DFT results

With DFT-r2SCAN, we obtain for Mg$_2$OS (space group Pmmn) (biaxial ε$_∥$ = -0.8%, (001) plane) a strain-induced change in total energy of 1.336 meV/atom and a half-trace of the in-plane stress tensor (compression negative) of -1.837 GPa.
Calculations on ordered Si$_{0.5}$Sn$_{0.5}$ (space group Imm2) (-3% strain applied along the [001] axis) with MACE-MPA-0 (machine-learned potential) yield a strain-induced change in total energy of 3.336 meV/atom and a σ (uniaxial, tension positive) of -1.188 GPa.